## rhombohedral KLaGa<sub>2</sub>I<sub>6</sub> (#146)
r2SCAN+rVV10 results
E<sub>f</sub>: -1.1 eV atom⁻¹

## rhombohedral SrCa<sub>2</sub>PdPt<sub>6</sub>B<sub>2</sub> (#166)
DFT (r2SCAN) results
E<sub>f</sub>: -0.9 eV atom⁻¹

## orthorhombic Ag<sub>2</sub>TeSe<sub>4</sub> (#55)
r2SCAN+rVV10 results
E<sub>f</sub>: 0.0 eV atom⁻¹

## cubic Eu<sub>2</sub>RuH<sub>6</sub> (#225)
DFT (r2SCAN) results
E<sub>f</sub>: -0.7 eV atom⁻¹